Simulation summary

| formula | space group | system | theory | remark | result |
|---|---|---|---|---|---|
| MgLa2HfO6 | R-3 | on the lattice of MgLa2GeO6 | PBEsol | without LO-TO splitting | highest phonon wavenumber at q = 0 (without LO–TO splitting) 818 cm^-1 |
| YTi2InC | No. 123 | keeping the ScTi2InC lattice | r2SCAN+SOC | - | N(E) within ~0.2 eV of EF 0.618 states/eV per atom |